Crystal, System, Theory, Remark, Result
CH₃NH₂* → CH₃* + NH₂* on Si-terminated tetragonal WSi₂(112), -, rev-vdW-DF2, this method missed its lab check, activation barrier from the adsorbed reactant 1.58 eV; energy of the transition state relative to the gas-phase reactant 0.30 eV
Si(100)-(2×1):Cl with one Cl per dimer atom, "etch step (*Si)2(*SiCl)SiCl + Br2(g) → (*Si)2SiBrCl + *SiBrCl (Br2 breaking the Si-Si dimer bond), 1.18 nm² surface cell", HSE06-D3(BJ)//r²SCAN+rVV10 with a ωB97M-V cluster correction, r2SCAN+rVV10 missed its lab check on barriers; a lower path may exist, activation barrier (from the adsorbed state) 0.92 eV; transition-state energy (relative to the separated reactants) 0.69 eV; overall barrier (largest rise from any state to a later one) 0.92 eV
low-density amorphous InGaZnO₄ (4.75 g/cm³), "O atom (neighbours Zn at 1.85 Å (which has 3 O), Zn at 1.93 Å (4 O), In at 2.04 Å (4 O); 2.91 Å from the defect) at an O vacancy (charge 0; the missing O was bonded to 1 In and 1 Ga; nearest metals In at 1.6 Å, Ga at 1.6 Å, In at 3.2 Å, Zn at 3.6 Å and Ga at 3.8 Å)", r2SCAN meta-GGA, such values missed their lab check; a learned potential made the glass, quadrupole coupling C_Q of ¹⁷O 5.26 MHz; field-gradient asymmetry η 0.32
amorphous phase of In-Ga-Zn-O with 1:2:1 cation stoichiometry, "Ga atom (bonded to 5 O; 3.52 Å from the defect) at interstitial H (charge +1; as a hydroxyl; nearest metals Ga at 2.5 Å, Ga at 2.5 Å, In at 2.6 Å, Ga at 2.9 Å and Ga at 3.3 Å)", r2SCAN meta-GGA, "not checked against measurements; a learned potential made the glass; without the cell's charged background, about 0.2 eV higher per unit of positive charge; with the core hole its sign may differ", initial-state Ga 1s binding-energy shift (relative to its element's mean in the defect-free film) -0.10 eV; initial-state Ga 1s binding-energy shift (relative to the same atom without the defect) 0.17 eV
amorphous phase of In-Ga-Zn-O with 5:1:3 cation stoichiometry, "In atom (bonded to 6 O; 3.94 Å from the defect) at an O vacancy (charge +2; the missing O was bonded to 3 In and 1 Zn; nearest metals In at 2.3 Å, In at 2.3 Å, Zn at 2.6 Å, In at 2.6 Å and In at 3.7 Å)", r2SCAN meta-GGA, "such values missed their lab check, which had only other elements; a learned potential made the glass", quadrupole coupling C_Q of ¹¹⁵In 200 MHz; field-gradient asymmetry η 0.82
SO₂ adsorption complex on clean Rh(111), "coverage 1.01 × 10¹⁴ cm⁻², molecular state", r²SCAN+rVV10, -, net Bader charge on the adsorbate -0.45 e; work function change on adsorption 0.65 eV
the reaction CCN* → C2* + N* on Co/Si-terminated CoSi(100), -, rev-vdW-DF2, -, C-N distance in the transition state (breaking bond) 2.00 Å; magnitude of the transition state's imaginary frequency (rigid slab) 381 cm-1; net Bader charge on the adsorbate in the transition state -2.90 e; zero-point correction to the forward barrier -0.06 eV
amorphous TiO2 with 4.1 OH per nm², "reaction O-H* + Ru(C6H6)(chd) → O-Ru(C6H6)(chd·H)* (Ru(C6H6)(chd) = (benzene)(1,3-cyclohexadiene)ruthenium), 1.46 nm² cell, gas at 10 Pa", transition-state theory on optB88-vdW//r²SCAN+rVV10, r2SCAN+rVV10 missed its lab check on sticking probabilities; a lower path may exist; one patch of a glass that a learned potential made, "Arrhenius activation energy of the reaction from the adsorbed state (250 °C) 0.37 eV; log10 of the rate constant of the reaction from the adsorbed state in s⁻¹ (250 °C) 8.2; log10 of the reverse rate constant in s⁻¹ (250 °C) 6.6; log10 of the forward rate per site in s⁻¹, ignoring the reverse reaction (250 °C) 4.1"
"AlN(10-10), with one NH2 on each top Al and one H on each top N, after adsorbing 4.3 HCl per nm²", "removal of one surface atom as AlCl3(g), 0.93 nm² surface cell", HSE06//r²SCAN+rVV10, not checked against measurements; an upper bound, "removal energy (at the easiest site found, with any ligands taken from the surface) 3.48 eV"
"H-covered Si(001)-2×1, with one P atom in the nearest like top site that isn't bonded to the site", "reaction H* + H* → H2(g) (recombinative desorption) at the two atoms of one dimer (Si-H and Si-H), no H on P, 2.36 nm² cell", rev-vdW-DF2//r²SCAN+rVV10, r2SCAN+rVV10 missed its lab check on barriers, activation barrier 2.51 eV; reverse barrier (from the adsorbed products) 0.62 eV
the gas-phase reaction NbF4(OiPr) → NbF4 + OiPr, -, a collision-limit estimate on r²SCAN-D4//PBE0-D3(BJ), not checked against measurements, log10 of an upper bound on the high-pressure rate constant in s⁻¹ (200 °C) -24.3; log10 of an upper bound on the high-pressure rate constant in s⁻¹ (300 °C) -16.7; log10 of an upper bound on the high-pressure rate constant in s⁻¹ (400 °C) -11.4
polar o-ZrO₂ with 6.25% of the cations replaced by Al and 1.56% of the O sites left vacant as compensation, "no applied stress, one quasirandom Zr₃₀Al₂O₆₃ supercell, lowest-energy route found for polarity inversion of 32 f.u., path unconstrained", DFT-LDA, not checked against measurements, switching barrier 26.4 meV per formula unit
gas-phase dissociation TiCpF3⁺ → TiCpF2⁺ + F, -, ωB97M-V//ωB97X-D3(BJ), not checked against measurements, dissociation energy at 0 K 3.62 eV
4H-SiC, "Mg-As pair (Mg_Si–As_Si), 4H polytype, charge +1, Cs symmetry, local vibrational mode: the 4th highest of 4, mostly of atoms other than the defect's Mg, in a phonon gap", r2SCAN meta-GGA, "its lab check passed, but had no case like this", harmonic wavenumber 650 cm-1; harmonic wavenumber (²⁶Mg in place of ²⁴Mg at the defect's Mg) 650 cm-1
"otherwise bare Si₀.₅Ge₀.₅(001)-2×1 surface, biaxially strained by −2.0% to match the in-plane lattice of Si", "reaction BH* → B* + H* (decomposition of an adsorbed fragment; the group's H moves to a surface Si atom that is two bonds from its site) bridging the two atoms of one dimer (Si and Si), 2.36 nm² surface cell", RPBE//r²SCAN+rVV10, not checked against measurements; one random arrangement of the alloy, "reaction energy 0.66 eV; reaction energy (to the product, at the best site found) 0.46 eV"
"Ga-doped 4H-SiC (P6₃mc, 1.3×10²¹ cm⁻³, 2.78% of C sites substituted)", "charge-neutral periodic doping, hexagonal site bonded to 4 silicon atoms, cell fixed to the undoped r2SCAN lattice, dopant site symmetry 3m, no spin-orbit interaction", HSE06 on r²SCAN geometries, "not checked against measurements; another form is close in energy, and other methods may prefer it; the valence band edge is ill-defined", calculated mean energy of the minority-spin Ga p level in the gap (above the valence band edge) 0.76 eV; calculated bottom of the minority-spin Ga p level in the gap (above the valence band edge) 0.64 eV; calculated top of the minority-spin Ga p level in the gap (above the valence band edge) 0.810 eV; filling of the minority-spin Ga p level in the gap 100 %; share on Ga of the minority-spin Ga p level in the gap 32 %